Calculated properties

formula, space group, functional, largest atomic moment [μB], magnetisation [T], size of the spin polarisation at Fermi level [%], lead of parallel spins over the best other order [meV per magnetic atom]
MnCo2Al3, P-3m1, DFT-r2SCAN, 3.27, 0.73, 25, 8.6